First-principles data

BaCF in C2/m
functional: r2SCAN meta-GGA
K/μ: 3.59
compressional wave velocity: 3.89 km/s
transverse acoustic velocity: 1.75 km/s
average sound speed v_avg: 1.98 km/s
Debye temperature: 212 K
minimum lattice contribution to the thermal conductivity: 0.53 W/(m K)

Hf4MnSb2 in I4/mcm
functional: r2SCAN meta-GGA
remark: metallic, and in good metals electrons carry most of the heat
K/μ: 1.63
compressional wave velocity: 3.85 km/s
transverse acoustic velocity: 2.24 km/s
average sound speed v_avg: 2.48 km/s
Debye temperature: 263 K
minimum lattice contribution to the thermal conductivity: 0.59 W/(m K)

Au2In2Se3S in C2
functional: r2SCAN+rVV10
K/μ: 2.58
compressional wave velocity: 2.57 km/s
transverse acoustic velocity: 1.30 km/s
average sound speed v_avg: 1.46 km/s
Debye temperature: 147 K
minimum lattice contribution to the thermal conductivity: 0.33 W/(m K)

Sc3NbCo4 in I4/mmm
functional: r2SCAN meta-GGA
remark: metallic, and in good metals electrons carry most of the heat
K/μ: 1.67
compressional wave velocity: 5.96 km/s
transverse acoustic velocity: 3.44 km/s
average sound speed v_avg: 3.81 km/s
Debye temperature: 458 K
minimum lattice contribution to the thermal conductivity: 1.2 W/(m K)

HfTiZn4 in F-43m
functional: r2SCAN meta-GGA
remark: metallic, and in good metals electrons carry most of the heat
K/μ: 1.55
compressional wave velocity: 5.06 km/s
transverse acoustic velocity: 2.98 km/s
average sound speed v_avg: 3.31 km/s
Debye temperature: 395 K
minimum lattice contribution to the thermal conductivity: 0.99 W/(m K)

CrSiF6·4H2O in P21/c
functional: r2SCAN+U+rVV10
K/μ: 1.95
compressional wave velocity: 4.40 km/s
transverse acoustic velocity: 2.42 km/s
average sound speed v_avg: 2.70 km/s
Debye temperature: 389 K
minimum lattice contribution to the thermal conductivity: 1.2 W/(m K)

BaTi3(BO3)4 in C2
functional: r2SCAN+U
K/μ: 2.68
compressional wave velocity: 7.53 km/s
transverse acoustic velocity: 3.76 km/s
average sound speed v_avg: 4.22 km/s
Debye temperature: 567 K
minimum lattice contribution to the thermal conductivity: 1.7 W/(m K)

V5MoRu4 in P4/mmm
functional: r2SCAN meta-GGA
remark: metallic, and in good metals electrons carry most of the heat
K/μ: 2.43
compressional wave velocity: 6.49 km/s
transverse acoustic velocity: 3.34 km/s
average sound speed v_avg: 3.75 km/s
Debye temperature: 467 K
minimum lattice contribution to the thermal conductivity: 1.3 W/(m K)

Y4AgGa12 in Im-3m
functional: r2SCAN meta-GGA
remark: metallic, and in good metals electrons carry most of the heat
K/μ: 1.70
compressional wave velocity: 4.63 km/s
transverse acoustic velocity: 2.66 km/s
average sound speed v_avg: 2.95 km/s
Debye temperature: 329 K
minimum lattice contribution to the thermal conductivity: 0.78 W/(m K)

V3Ru4Cu in R-3m
functional: r2SCAN meta-GGA
remark: metallic, and in good metals electrons carry most of the heat
K/μ: 2.46
compressional wave velocity: 6.46 km/s
transverse acoustic velocity: 3.32 km/s
average sound speed v_avg: 3.72 km/s
Debye temperature: 469 K
minimum lattice contribution to the thermal conductivity: 1.3 W/(m K)

Cs2SnTe2Se in C2/m
functional: r2SCAN+rVV10
K/μ: 2.11
compressional wave velocity: 2.01 km/s
transverse acoustic velocity: 1.09 km/s
average sound speed v_avg: 1.21 km/s
Debye temperature: 102 K
minimum lattice contribution to the thermal conductivity: 0.19 W/(m K)

CaMg6ZnO8 in P4/mmm
functional: r2SCAN meta-GGA
K/μ: 1.40
compressional wave velocity: 8.88 km/s
transverse acoustic velocity: 5.37 km/s
average sound speed v_avg: 5.94 km/s
Debye temperature: 820 K
minimum lattice contribution to the thermal conductivity: 2.4 W/(m K)

La6SnO12 in P-1
functional: r2SCAN meta-GGA
K/μ: 2.52
compressional wave velocity: 5.64 km/s
transverse acoustic velocity: 2.88 km/s
average sound speed v_avg: 3.22 km/s
Debye temperature: 378 K
minimum lattice contribution to the thermal conductivity: 0.99 W/(m K)

MgV2O6 (magnesium metavanadate) in C2/c
functional: r2SCAN meta-GGA
K/μ: 1.77
compressional wave velocity: 5.87 km/s
transverse acoustic velocity: 3.33 km/s
average sound speed v_avg: 3.70 km/s
Debye temperature: 463 K
minimum lattice contribution to the thermal conductivity: 1.2 W/(m K)

V3O4F2 in Pc
functional: r2SCAN+U
K/μ: 2.16
compressional wave velocity: 8.14 km/s
transverse acoustic velocity: 4.35 km/s
average sound speed v_avg: 4.86 km/s
Debye temperature: 659 K
minimum lattice contribution to the thermal conductivity: 1.9 W/(m K)

AgTa4S8 in Pm
functional: r2SCAN+rVV10
remark: metallic, and in good metals electrons carry most of the heat
K/μ: 1.87
compressional wave velocity: 3.91 km/s
transverse acoustic velocity: 2.18 km/s
average sound speed v_avg: 2.43 km/s
Debye temperature: 269 K
minimum lattice contribution to the thermal conductivity: 0.63 W/(m K)

V3IrPt2 in P4/mmm
functional: r2SCAN meta-GGA
remark: metallic, and in good metals electrons carry most of the heat
K/μ: 1.75
compressional wave velocity: 5.36 km/s
transverse acoustic velocity: 3.05 km/s
average sound speed v_avg: 3.39 km/s
Debye temperature: 419 K
minimum lattice contribution to the thermal conductivity: 1.1 W/(m K)

Cs2NiH6 in Fm-3m
functional: r2SCAN meta-GGA
K/μ: 2.45
compressional wave velocity: 2.62 km/s
transverse acoustic velocity: 1.35 km/s
average sound speed v_avg: 1.51 km/s
Debye temperature: 169 K
minimum lattice contribution to the thermal conductivity: 0.42 W/(m K)

HgCr2O4 in Fd-3m
functional: r2SCAN+U
K/μ: 3.48
compressional wave velocity: 5.78 km/s
transverse acoustic velocity: 2.64 km/s
average sound speed v_avg: 2.97 km/s
Debye temperature: 389 K
minimum lattice contribution to the thermal conductivity: 1.2 W/(m K)

Zr5Cu3 in P4/mmm
functional: r2SCAN meta-GGA
remark: metallic, and in good metals electrons carry most of the heat
K/μ: 2.59
compressional wave velocity: 4.96 km/s
transverse acoustic velocity: 2.50 km/s
average sound speed v_avg: 2.81 km/s
Debye temperature: 314 K
minimum lattice contribution to the thermal conductivity: 0.78 W/(m K)

ZrFe4Cu in F-43m
functional: r2SCAN meta-GGA
remark: metallic, and in good metals electrons carry most of the heat
K/μ: 1.94
compressional wave velocity: 5.65 km/s
transverse acoustic velocity: 3.12 km/s
average sound speed v_avg: 3.48 km/s
Debye temperature: 434 K
minimum lattice contribution to the thermal conductivity: 1.2 W/(m K)

ZrCo2RuB in P4/mmm
functional: r2SCAN meta-GGA
remark: metallic, and in good metals electrons carry most of the heat
K/μ: 1.83
compressional wave velocity: 6.43 km/s
transverse acoustic velocity: 3.62 km/s
average sound speed v_avg: 4.02 km/s
Debye temperature: 518 K
minimum lattice contribution to the thermal conductivity: 1.4 W/(m K)

Zn3FeO4 in Amm2
functional: r2SCAN+U
K/μ: 4.58
compressional wave velocity: 5.81 km/s
transverse acoustic velocity: 2.39 km/s
average sound speed v_avg: 2.71 km/s
Debye temperature: 352 K
minimum lattice contribution to the thermal conductivity: 1.1 W/(m K)

Zr3Ni in Cmcm
functional: r2SCAN meta-GGA
remark: metallic, and in good metals electrons carry most of the heat
K/μ: 2.99
compressional wave velocity: 4.72 km/s
transverse acoustic velocity: 2.27 km/s
average sound speed v_avg: 2.55 km/s
Debye temperature: 280 K
minimum lattice contribution to the thermal conductivity: 0.70 W/(m K)